According to HSE06//r2SCAN+rVV10, the removal of one surface atom as Ge(g) on Ge(100)-(2×1) whose dimer atoms each bear one H, after 3.1 O per nm² have adsorbed (surface unit cell of 1.28 nm²) (remark: not checked against measurements; a rebuilt layer, which a real surface needn't reach; an upper bound) has a removal energy (at the easiest site found, with any ligands taken from the surface) of 4.43 eV.